Simulation summary

Q: What does PET-OMAD-S (machine-learned potential) give for the (110) facet of zinc-blende GaP (11.7 Å thin film)?
A: The surface formation energy is 0.88 J m⁻².
In the lab, it shows a surface energy of 1.9 J/m² (zinc-blende, (110) face).

Q: What does DFT (r2SCAN) give for tetragonal lanthanum copper germanide (LaCu2Ge2) (I4/mmm)?
A: The unit-cell parameter a is 4.216 Å and the c is 10.16 Å.
Experiment gives it a = 4.265, c = 10.17 Å (CeAl2Ga2 type).

Q: What does SevenNet-l3i5 (machine-learned potential) give for corundum-type Co2O3?
A: The stiffness matrix element C44 is 74.53 GPa, the highest zone-center phonon frequency of the computed cell is 511.2 cm-1, the Poisson's ratio (Voigt–Reuss–Hill average) is 0.440, the longitudinal sound speed in the polycrystalline material is 9.182 km/s, the speed of sound (shear waves, polycrystal) is 3.006 km/s and the elastic-constant Debye temperature T_D is 487.5 K.

Task: estimate the r²SCAN+D3(BJ) result for the (10-10) facet of trigonal scandium vanadium nitride (Sc2VN3) (P-3m1) (13.3 Å thin film).
Answer: electronic density of states near the Fermi level (within about 0.2 eV) 0.368 states/eV per atom

Task: estimate the hybrid DFT (HSE06) result for monoclinic iridium tungsten oxide (IrWO5) (Pm).
Answer: net spin moment 0.16 μB per atom

Q: What does DFT (LDA) give for the (11-20) facet of trigonal Sn3CGe2 (P3m1) (4.1 Å thin film) (remark: doubtful: it includes the strain energy of another functional's geometry)?
A: The surface formation energy is 0.61 J m⁻².

Task: estimate the mBJ result for trigonal In4Y2ScAlN8 (P3m1).
Answer: calculated E_gap 1.90 eV

Q: What does HSE06@PBE give for neutral Va(Te) (site 1 of 4) in triclinic BiSbSTe2 (P1) (30 atoms/cell)?
A: The calculated width of the largest electronic gap close to E_F is 0.663 eV and the calculated HOMO-LUMO energy gap ΔE_HL is 0.663 eV.

Q: What does PW91 give for As(Se) (site 2 of 2) in tetragonal Cd2SeS (P-4m2) (sublattice concentration 1/6) (remark: doubtful)?
A: The net μ_spin per cell is 0.333 μ_B and the largest atomic spin magnetic moment is 0.151 μ_B.

Task: estimate the MACE-MPA-0 (machine-learned potential) result for a neutral In vacancy in Ag4In (P-6m2) (40-atom cell, In-rich).
Answer: formation enthalpy -0.06 eV

Q: What does DFT (PBEsol) give for a (10-10) film of AuCuSn2 (about 7 Å thick, with Bi for the outermost Sn) (remark: doubtful)?
A: The electronic density of states near the Fermi level (within about 0.2 eV) is 0.347 states/eV per atom.

Q: What does DFT (PBEsol) give for Sr(K) in tetragonal intermetallic KBi2 (I41/amd) (biaxial ε_∥ = +3.6% on (001), 6.25% Sr) (remark: doubtful: the k-mesh, or the interpolation on it, may be too coarse)?
A: The c is 9.065 Å, the ⟨d_NN⟩ (dopant site, 16-fold coordination) is 3.990 Å and the ΔV_atom/V_atom is 0.712 %.

Q: What does DFT (LDA) give for neutral Va(C) (site 2 of 3) in monoclinic Si2CGe (Pm) (vs. pure elements, 24 atoms/cell) (remark: doubtful: it includes the strain energy of another functional's geometry)?
A: The formation enthalpy is 0.18 eV.

Q: What does DFT (PBEsol) give for orthorhombic MgCdZnHgTe4 (Aem2)?
A: The cell volume per atom is 32.8 Å^3/atom.

Q: What does DFT (PBEsol) give for rhombohedral Ag3NbTe3S (R3m)?
A: The bulk elastic modulus is 27 GPa.

Task: estimate the revPBE result for neutral Va(Mg) in trigonal magnesium cadmium mercury selenide (MgCdHgSe3) (P3m1) (vs. pure elements, 24 atoms/cell) (remark: doubtful: it includes the strain energy of another functional's geometry).
Answer: formation enthalpy 4.20 eV

Task: estimate the DFT (PBE) result for neutral Va(Hf) in monoclinic hafnium zirconium titanium oxide (Hf2ZrTiO8) (C2/m) (36 atoms/cell) (remark: doubtful: the moment doesn't fit the electron count, so bands are partly filled on this k-mesh).
Answer: calculated width of the largest electronic gap close to E_F 2.697 eV and calculated HOMO-LUMO energy gap ΔE_HL 0.000 eV

Q: What does DFT (PBEsol) give for Cl(O) (next to 5 Mg and 1 Zn) in monoclinic magnesium zinc oxide (Mg4ZnO5) (C2/m) (sublattice concentration 1/15) (remark: doubtful)?
A: The substitutional energy is 6.06 eV.

Q: What does HSE06@PBE give for a two-dimensional structure of rhombohedral tin hafnium oxide (SnHfO3) (R-3) (1-layer-thick film)?
A: The CBM depth below vacuum is 1.43 eV.

Q: What does PET-MAD-S 1.6 (machine-learned potential) give for In6Ga4P6SbAs3 (Pm)?
A: The E_f is -0.36 eV per atom.

Q: What does DFT (PBEsol) give for Zn3HgTe4 (P-43m)?
A: The highest zone-center phonon frequency of the computed cell is 180.3 cm-1 and the energy of mixing ΔE_mix (reference states: HgTe and ZnTe, both in space group F-43m) is 10.32 meV atom⁻¹.

Q: What does SevenNet-0 (machine-learned potential) give for rhombohedral aluminum bismuth oxide (AlBiO3) (R-3)?
A: The E_f is -2.09 eV per atom.

Task: estimate the DFT (PBEsol) result for hexagonal Sc2OSSe (P63mc).
Answer: unit-cell parameter a 3.545 Å, c 15.95 Å, density 4.150 g/cm3, nearest-neighbor distance averaged over all atoms 2.374 Å and minimum nearest-neighbour distance 2.066 Å

Task: estimate the DFT (r2SCAN) result for Bi(Nb) in trigonal Nb3Mo3C5N (P31m) (11.1% Bi-doped).
Answer: electronic density of states near the Fermi level (within about 0.4 eV) 0.427 states/eV per atom